compound & system & theory & remark & ΔE of ligand uptake [eV] \\
\hline
(0001) surface of fluorinated α-Al2O3, 15.3 F atoms/nm² & reaction Al* + F* + Zn(C2H5)2(g) → Al(C2H5)* + ZnF(C2H5)(g) at a top Al atom (originally bonded to 3 O and 3 F), lateral cell area of 1.37 nm² & r²SCAN+rVV10 & not checked against measurements & 1.95 \\
fluorinated monoclinic HfO2(-111), with 18.3 F per nm² & reaction Hf* + F* + Hhfac(g) → Hf(hfac)* + HF(g) at a top Hf atom (originally bonded to already come out onto the surface, 6.3 Å from its site, and has 6 F), in a rebuilt form of the surface, 1.31 nm² cell & rev-vdW-DF2//r²SCAN+rVV10 & not checked against measurements; the surface has many rebuilt forms, and lower ones may exist; the surface is metastable, as it has a lower form & -0.07 \\
ScF3(100) (6-fold coordinated site) & reaction Sc* + F* + Al(CH3)3(g) → Sc(CH3)* + AlF(CH3)2(g) at a top Sc atom (originally bonded to 6 F), lateral cell area of 1.62 nm² & r²SCAN+rVV10 & not checked against measurements & 0.54 \\
bare (010) face of beta-phase Ga2O3 & reaction Ga* + H(Me2amd)(g) → Ga(Me2amd)* + H* (on O) (Me2amd = N,N'-dimethylacetamidinate) at a top Ga atom (originally bonded to 3 O), lateral cell area of 1.37 nm² & RPBE//r²SCAN+rVV10 & not checked against measurements; the surface is metastable, as it has a lower form & -2.05 \\
(10-14) surface of MgCl2 & reaction Mg(OCH3)* + Cl* + CH3OH(g) → Mg(OCH3)2* + HCl(g) at a top Mg atom (originally bonded to 5 Cl), lateral cell area of 1.56 nm² & ωB97M-V//r²SCAN+rVV10 & not checked against measurements & 0.24 \\
α-AlF3(01-12) plus one AlF3 unit & reaction AlH* + F* + H2(g) → AlH2* + HF(g) at the added Al atom (originally bonded to 5 F), lateral cell area of 1.92 nm² & rev-vdW-DF2//r²SCAN+rVV10 & not checked against measurements; a state may be metastable & 2.13 \\
adsorbate-free rutile-type TiO2(110) & reaction Ti(acac)2* + Hacac(g) → Ti(acac)3* + H* (on O) at a top Ti atom (originally bonded to 5 O), lateral cell area of 1.15 nm² & r²SCAN+rVV10 & not checked against measurements; a state may be metastable; crowded by its periodic images; sensitive to the slab's thickness & -1.25 \\
(10-14) surface of MnCl2 & reaction Mn* + Cl* + CH4(g) → Mn(CH3)* + HCl(g) at a top Mn atom (originally bonded to 5 Cl), lateral cell area of 1.58 nm² & HSE06-D3(BJ)//r²SCAN+rVV10 & not checked against measurements & 2.68 \\